Calculated properties

At the DFT-HSE06 level, arsenic on the silicon site next to chlorine on the carbon site in 4H-SiC in P63mc, no. 186 (energetically preferred configuration in each charge state) (remark: not checked against measurements) shows a (+1/0) CTL above the VBM of 2.47 eV, a pressure coefficient of the (+1/0) charge transition level with respect to the valence band edge of 6 meV/GPa and a pressure coefficient of the (+1/0) transition level relative to the conduction band, as depth below the CBM of -3 meV/GPa.

According to rev-vdW-DF2, the F penetration TS at Ti5Si3(0001) (Si/Ti-terminated) (4.2 at./nm² of adsorbed F (2 per simulation cell), path linking the weakest-bound atom's most stable surface and subsurface (to 2.15 Å depth) sites, others as surface spectators) (remark: the saddle leads to a state with another adatom moved) has a vertical position of F above the clean surface's outermost atoms of -0.45 Å, a minimum F–Ti interatomic distance of 2.03 Å, a shortest distance from this fluorine atom to another fluorine atom of the layer of 3.23 Å and a q_Bader(F) of -0.85 e.

According to harmonic transition-state theory on RPBE//rev-vdW-DF2, the reaction CH3C(O)CHC(CH2)O* → CH3C(O)CHCCH2* + O* on Si-terminated IrSi(011) (axes b < a < c) precovered with 2.5 OH per nm² (1.57 nm² cell) has a log10 of the forward rate constant in s⁻¹ at 200 °C of 3.3, a log10 of the forward rate constant in s⁻¹ at 300 °C of 5.2, a log10 of the forward rate constant in s⁻¹ at 400 °C of 6.6 and a log10(k_rev/s⁻¹) at 300 °C, per site at unit coverages of 11.5.

According to DFT-PBEsol, the band of the bend of OH bonded to Si (the higher in wavenumber of 2 such; 3 modes per cell) at the reacting site after the step O-H* + HfCl4 → O-HfCl3* + HCl on α-quartz SiO2(0001) with 9.7 geminal silanols per nm² (1.4 nm² cell) (remark: such values missed their lab check in r2SCAN+rVV10; the product may have lower forms) has an intensity-weighted ⟨ν̃_harm⟩ of 1076 cm⁻¹.